Calculated properties

Crystal & Space group & Case & Method & Remark & Result \\
\hline
Ga$_{2}$Zn$_{2}$O$_{5}$ & R3m & - & GGA-PBEsol & - & harmonic mean of the directional hole effective masses 1.160 mₑ \\
Al3SbTe2 & I4/mmm & - & BEEF-vdW & - & density of states within about 0.4 eV of the Fermi energy 0.310 states/eV per atom \\
In$_{2}$NaKAs$_{2}$ & P2$_{1}$/m & superlattice period 2 + 2 & GGA-PBEsol & - & average volume per atom 28.6 Å³ per atom \\
Mg$_{2}$BaSb$_{2}$ & I4/mmm & - & DFT-LDA & - & photon energy at which the absorption coefficient reaches 10 μm⁻¹ 1.471 eV; optical reflectance for 589 nm light 43.07 %; n at 589 nm 4.270; extinction coefficient at 589 nm 1.492; n at 193 nm 0.721; extinction coefficient at 193 nm 2.036 \\
PbSnTeSe & Pm & 1 + 1 superlattice & HSE & - & mean separation ⟨d⟩ between tellurium and its 6 closest neighbors 3.247 Å; mean separation ⟨d⟩ between selenium and its 6 closest neighbors 3.199 Å \\
Ni$_{5}$Cu$_{5}$Ti$_{2}$ & Pmmm & superlattice period 1 + 1 & r²SCAN+rVV10 & - & E$_{form}$ -0.15 eV per atom \\
NbCu2 & Fd-3m & - & GGA-PBEsol & - & average volume per atom 13.3 Å³ per atom \\
Ni$_{4}$PtHf & F$\bar{4}$3m & - & GGA-PBEsol & - & density of states within about 0.4 eV of the Fermi energy 1.100 states/eV per atom \\
Sc2InAlN4 & Pm & - & HSE06+BSE & - & optical reflectance for 589 nm light 20.42 %; n at 589 nm 2.649 \\
RuSiTe4 & P21/c & 1 + 1 superlattice & r²SCAN & - & density of states within about 0.4 eV of the Fermi energy 0.378 states/eV per atom \\
Pt$_{3}$Rb$_{2}$S$_{4}$ & Fmmm & - & GGA-PBEsol & - & conduction-band effective mass 0.84 mₑ \\
Ti$_{4}$GeBCP & P$\bar{6}$m2 & superlattice period 2 + 2 & r²SCAN & - & crystallographic density D$_{x}$ 4.908 g/cm3; avg. NN distance r$_{NN}$ 2.297 Å; a-axis lattice constant 3.188 Å; cell parameter along the c axis 24.45 Å; mean separation ⟨d⟩ between carbon and its 6 closest neighbors 2.172 Å; mean separation ⟨d⟩ between boron and its 6 closest neighbors 2.221 Å \\
YLiMg$_{2}$ & P4/mmm & superlattice period 4 + 4 & GGA-PBEsol & - & average volume per atom 23.6 Å³ per atom \\
Ga$_{2}$SeS & P6$_{3}$mc & - & PET-OMat-S+D3(BJ) (machine-learned potential) & - & average volume per atom 23.0 Å³ per atom \\
GdCsS$_{2}$ & R$\bar{3}$m & - & PBEsol+SOC & - & maximum local spin moment 6.734 μ_B; largest single-atom μ$_{orb}$ (magnitude) 0.032 μ_B \\
SnGeO$_{4}$ & Cmmm & - & r²SCAN & - & E$_{form}$ -1.83 eV per atom \\
SrCdBiH & P4/nmm & - & r²SCAN+D4 & - & harmonic mean of the directional hole effective masses 0.304 mₑ; median energy of optical transitions 3.132 eV \\
CdZnCu$_{2}$Ni$_{2}$Y$_{2}$ & Pc & superlattice period 2 + 2 & r²SCAN & - & density of states within about 0.4 eV of the Fermi energy 0.560 states/eV per atom \\
SnZrSSe$_{3}$ & Cm & - & r²SCAN+D3(BJ) & - & mean separation ⟨d⟩ between tin and its 6 closest neighbors 2.673 Å \\
AlInSb$_{2}$ & P6$_{3}$mc & - & GGA-PBEsol & - & density of states within about 0.4 eV of the Fermi energy 0.416 states/eV per atom \\
ScMg$_{2}$N & R$\bar{3}$m & - & OFR2 & doubtful: it includes the strain energy of another functional's geometry & E$_{form}$ -0.38 eV per atom \\
InHf$_{2}$Mg & P4/mmm & - & GGA-PBEsol & - & theoretical E$_{g}$ 0.00 eV \\
InAgSeS & R3m & superlattice period 1 + 1 & WC & - & average volume per atom 20.8 Å³ per atom \\
Sn$_{8}$AuCuNi$_{2}$ & P4/mmm & superlattice period 2 + 2 & r²SCAN & - & theoretical E$_{g}$ 0.00 eV \\